Computed values

With revTPSS, we obtain for cubic SrF2 in Fm-3m an orientation-averaged shear modulus G of 35.7 GPa, a polycrystalline Young's modulus E of 90.9 GPa, an isotropic transverse contraction ratio of 0.275, an elastic stiffness c11 of 119 GPa, an elastic stiffness c12 of 41.3 GPa and an elastic stiffness c13 of 41.3 GPa. Experiment gives it a shear modulus of 35 GPa (cubic, 293 K, polycrystal average from single-crystal data), a Young's modulus of 89.1 GPa (300 K, Hill average of single-crystal elastic constants), a Poisson's ratio of 0.29 (cubic, polycrystal, 293 K), a C11 of 123.5 GPa (fluorite, single crystal, 300 K, ultrasonic) and a C12 of 43.05 GPa (fluorite, single crystal, 300 K, ultrasonic).